{"compound": "cyclo[CH(SiCl₂)CHCHCHCH]_ads → cyclo[CH(SiCl)CHCHCHCH]_ads + Cl_ads at the Ni/Si-terminated NiSi(111) surface", "method": "optB88-vdW//rev-vdW-DF2", "remark": "not checked against measurements", "reaction energy relative to isolated adsorbed species, without coadsorbate interactions [eV]": -0.27}
{"compound": "the reaction MoCl5* + SiH3* → MoCl4* + SiH3Cl* on Si-terminated tetragonal MoSi2(112)", "method": "rev-vdW-DF2", "remark": "this method puts whole depositions too far uphill", "reaction energy relative to isolated adsorbed species, without coadsorbate interactions [eV]": 0.68}
{"compound": "rutile TiO2", "space_group": "P42/mnm", "system": "Al on Ti's site, with the pure elements as reservoirs", "method": "HSE06 hybrid DFT", "remark": "a hybrid suits this metal reservoir poorly; not checked against measurements", "defect formation energy with EF halfway between the VBM and CBM [eV]": 1.79, "stable charge state q at midgap EF [e]": -1, "formation energy at the VBM for charge state -1 [eV]": 3.49}
{"compound": "AlB2-type TiB2", "space_group": "P6/mmm", "system": "r2SCAN structure", "method": "PBEsol + Boltzmann transport with a constant mean free path", "remark": "not checked against measurements", "Δρ⊥/ρ0 (orbital, averaged over three axes, Bλ = 100 T·nm) [%]": 2.8, "Δρ⊥/ρ0 (orbital, averaged over three axes, Bλ = 1000 T·nm) [%]": 100, "orbital Δρ/ρ (B ∥ I, three-axis average, Bℓ = 100 T nm) [%]": 2.2, "orbital Δρ/ρ (B ∥ I, three-axis average, Bℓ = 1000 T nm) [%]": 52}
{"compound": "gaseous Cr(mmp)3", "system": "mmp: 1-methoxy-2-methyl-2-propoxo", "method": "r2SCAN-D4//PBE0-D3(BJ)", "E(BS doublet) − E(quartet) [kJ mol⁻¹]": 92.3}
{"compound": "amorphous SiO₂ film surface with an areal OH density of 4.1/nm²", "system": "MoO2Cl2 adsorbed on a full inhibitor layer of butyl(dimethylamino)dimethylsilane (bound by SiMe2(nBu)(NMe2) + H* → SiC6H15* + C2H7N; 2.1 per nm²), supercell area 1.45 nm², p_gas = 10 Pa", "method": "transition-state theory on ωB97M-V//r2SCAN+rVV10", "remark": "not checked against measurements; one patch of a glass that a learned potential made; the slab has a lower form; with estimated vibrations", "log10 of the equilibrium fractional coverage by the intact molecule at 400 °C, ignoring reactions": -9.1}
{"compound": "Ge on Sn's site beside a vacancy of S in free-standing monolayer 1T-SnS2", "method": "r2SCAN+rVV10 + spin-orbit coupling", "remark": "such values missed their lab check", "E(2+/+) - E_VBM [eV]": 0.60, "E_CBM - E(2+/+) [eV]": 1.36, "vacuum-referenced (+2/+1) charge transition level [eV]": -6.51, "E(+/0) - E_VBM [eV]": 1.02, "E_CBM - E(+/0) [eV]": 0.93, "vacuum-referenced (+1/0) charge transition level [eV]": -6.09}
{"compound": "bare tungsten(110)", "system": "bis(cyclopentadienyl)dihydridomolybdenum adsorbed on a full inhibitor layer of bis(dimethylamino)dimethylsilane (bound by SiMe2(NMe2)2 → SiC4H12N* + C2H6N*; 1.3 per nm²), less one molecule per cell,, A = 1.48 nm² per cell", "method": "optB88-vdW//r2SCAN+rVV10", "remark": "not checked against measurements", "molecular adsorption energy (negative if bound) [eV]": -3.87}
{"compound": "4H-SiC:Ge (P63mc, 1.56% of C sites, [Ge] = 7.6×10²⁰ cm⁻³)", "system": "uncharged dopants in a regular array, each on a quasi-cubic site next to 4 silicon atoms, r2SCAN lattice as before doping, 3m symmetry at the dopant, SOC ignored", "method": "HSE06 on r2SCAN geometries", "remark": "not checked against measurements; another form is close in energy, and other methods may prefer it", "ΔEC on doping, lowest sublevel of the split edge [eV]": -0.024, "fraction of conduction-band-edge spectral weight in the lowest of the split levels [%]": 79, "energy shift on doping of the second-lowest component of the split conduction band minimum [eV]": 0.074, "spectral weight carried by the second-lowest level arising from the conduction-band-edge splitting [%]": 11, "3rd-lowest CBM sublevel shift (doped minus undoped) [eV]": 0.186, "spectral weight of the third-lowest level into which the conduction band edge splits [%]": 8}
{"compound": "P21/c ZrO₂ with 6.25% of the cations replaced by Ag, charge-balanced by O vacancies at 4.69% site concentration", "system": "zero stress, one Zr₃₀Ag₂O₆₁ special quasirandom structure (SQS)", "method": "DFT (PBEsol)", "direction-averaged clamped-strain static permittivity": 20.0, "lowest principal clamped static permittivity ε^S": 17.0, "intermediate principal component of the static permittivity tensor (clamped)": 20.9, "largest principal static dielectric constant at fixed strain": 22.0}
{"compound": "In-Ga-Zn oxide (amorphous, 1:2:1 metal atomic ratio)", "system": "O atom (bonded to 3 Ga; 2.96 Å from the defect) at interstitial H (charge -1; as a hydroxyl; nearest metals Ga at 2.4 Å, In at 2.5 Å, Ga at 3.0 Å, In at 3.3 Å and Ga at 3.3 Å)", "method": "HSE06 on r2SCAN geometries", "remark": "such values missed their lab check; a learned potential made the glass; metals trap two of the electrons, and in HSE06 such forms are almost never as stable as charge +1; includes a lasting rearrangement of the glass", "NQCC C_Q for ¹⁷O [MHz]": 5.87}
{"compound": "clean AlN(101̄0) surface", "system": "surface N atom (bonded to 3 Al, and to Si of the adsorbate; level with the adsorbate-free surface's top heavy atom) beside reacted SiH4 (split into SiH3 (on N) and H (on Al)), 1.08 nm⁻² coverage", "method": "r2SCAN on r2SCAN+rVV10 geometries", "remark": "other products may be lower", "ground-state Bader charge of N [e]": -2.39, "net Bader charge of the core-ionized nitrogen atom, core-hole charge included [e]": -1.78}
{"compound": "gaseous SiH(nBu)", "system": "name: butylhydridosilicon", "method": "ωB97M-V//ωB97X-D3(BJ)", "remark": "not checked against measurements", "adiabatic EA [eV]": 0.64}
{"compound": "bixbyite In2O3", "space_group": "Ia-3", "system": "Ti on In's site next to a vacancy of In, charge -1, spin 1/2, on the In site with 6 O at a mean 2.18 Å and the In site with 6 O at a mean 2.19 Å, about C1 symmetry, nucleus: In with 6 O at 2.13 to 2.23 Å, 4.7 Å from the atom with the most spin", "method": "HSE06 hybrid DFT", "remark": "this charge is never the stable one", "Voronoi atomic spin population ρ [electrons]": 0.000, "Ns↑ − Ns↓ in the atom's PAW sphere [electrons]": -0.001, "atomic d spin population ρd (PAW sphere) [electrons]": 0.001}
{"compound": "monoclinic HfO2", "space_group": "P21/c", "system": "interstitial C, charge +3, spin 1/2, about C1 symmetry, nucleus: O with 1 C at 1.36 Å and 3 Hf at 2.19 to 2.33 Å, 1.36 Å from the atom with the most spin", "method": "HSE06 hybrid DFT", "remark": "this charge is never the stable one", "p contribution to the site's PAW-sphere spin magnetisation [electrons]": 0.072}
{"compound": "hcp Ru (112̄2)[11̄00] symmetrical tilt grain boundary containing Cl", "system": "solute concentration per unit boundary area: 1.06 nm⁻²", "method": "r2SCAN meta-GGA", "remark": "this method missed its lab check", "minimum segregation energy over all sites, relative to the most stable bulk Ru site (negative if bound) [eV]": -0.90}
{"compound": "a-HfO₂-coated a-In₃GaZn₂O₈", "system": "In atom (bonded to 5 O at 2.06 to 2.20 Å; 2.6 Å from the defect's centre; 3.2 Å into the amorphous In3GaZn2O8 from the interface) at N on O's site with added H (charge +3; spin moment 1 μB; 1.8 Å into the amorphous In3GaZn2O8 from the interface) in a stack", "method": "PBEsol ΔSCF on HSE06 geometries", "remark": "atoms' shifts narrowly missed their lab check; one small model of the interface; the mean of any spin-split line; includes a wider rearrangement of the stack; atoms move off their sites; a lower structure may be missing", "defect-induced shift in the In 3d binding energy of the same atom [eV]": 0.66}
{"compound": "interstitial hydrogen in an m-HfO₂(010) stack contacted on both sides by TiN(001) electrodes, with an O excess of 3.7 nm⁻²", "system": "in the electrode, 2.7 Å from interface 1, 9.4×10¹³ cm⁻²", "method": "HSE06 hybrid DFT", "remark": "one site in one model; only its sign was checked against measurements", "electron injection barrier shift (positive = EWF increase) [eV]": 0.00}
{"compound": "clean TiN(100) surface", "system": "reaction [C2H5O]* + MoCl5 → Cl* + [C2H5O]MoCl4 at a full inhibitor layer of ethanol (bound by EtOH → C2H5O* + ½ H2; 6.7 per nm²), less one molecule per cell,, A = 1.78 nm² per cell", "method": "rev-vdW-DF2//r2SCAN+rVV10", "remark": "not checked against measurements", "reaction energy including product desorption, relative to the separated reactants [eV]": -0.22}
{"compound": "bare copper(111)", "system": "reaction [C2H3O2]* + HfCp(NMe2)3 → NMe2* + [C2H3O2]Hf(C5H5)(NMe2)2* (HfCp(NMe2)3 = (cyclopentadienyl)tris(dimethylamido)hafnium) at a full inhibitor layer of acetic acid (bound by AcOH → C2H3O2* + ½ H2; 6.7 per nm²), less one molecule per cell,, supercell area 1.48 nm², p_gas = 10 Pa", "method": "transition-state theory on r2SCAN+rVV10", "remark": "not checked against measurements; an unconfirmed saddle; with estimated vibrations", "log₁₀ of the Arrhenius prefactor for the surface reaction starting from the adsorbed state, in s⁻¹, at 250 °C": 12.7, "log k (base 10, k in s⁻¹) for the surface reaction from the adsorbed state at 250 °C": -3.7}
{"compound": "4H-SiC", "system": "Tc_Si defect, k configuration on the Si sublattice, M(q = +1) = 2 μ_B, M(q = 0) = 1 μ_B", "method": "HISS", "remark": "from an extrapolated curve; such barriers missed their lab check, and real ones can be far lower", "classical electron capture barrier at charge +1 from the configuration coordinate diagram [eV]": 2.50}
{"compound": "solid Zr(C5H5)2(Me)Cl", "system": "type: molecular crystal, space group: P21/c, Z (primitive): 4, model: ordered (actual crystal disordered)", "method": "rev-vdW-DF2", "remark": "this method missed its lab check on differences between like compounds; this functional's sublimation energies depend on the pseudopotentials", "static sublimation energy without vibrational contributions [kJ mol⁻¹]": 104.4, "sublimation enthalpy at 298 K, estimated as the static lattice energy magnitude minus 2RT [kJ mol⁻¹]": 99.5, "energy required to separate the crystal into isolated molecules frozen at their crystal geometry [kJ mol⁻¹]": 109.8, "negative of the intramolecular strain energy in the crystal [kJ mol⁻¹]": -5.4}
{"compound": "short-circuited SrRuO₃/BaTiO₃/SrRuO₃ (001) capacitor with a tetragonal P4mm film and RuO₂-terminated electrodes", "system": "17 cation planes thick, ending in BaO, cubic perovskite SrRuO3 strained to fit the film, abrupt single-domain model, with Ca in place of all the outermost cations at its top interface, polarized away from the top interface", "method": "r2SCAN+rVV10", "remark": "not checked against measurements; sensitive to spin; a band edge is near the Fermi level in r2SCAN+rVV10, so carriers may spill into the film; sensitive to spin in the reference capacitor", "n-type Schottky barrier shift at the top interface with respect to the stoichiometric case [eV]": -0.01}
{"compound": "initially bare Si0.5Ge0.5(100), with buckled dimers (p(2×2)), after adsorbing 6.5 HCl per nm²", "system": "1.23 nm² cell", "method": "r2SCAN+rVV10", "remark": "a rebuilt layer, which a real surface needn't reach; one random arrangement of the alloy", "mean atoms-in-molecules (AIM) charge by Bader partitioning for added Cl with Si coordination number 1 [e]": -0.77, "mean Cl-Si bond length for added chlorine bonded to 1 Si [Å]": 2.052}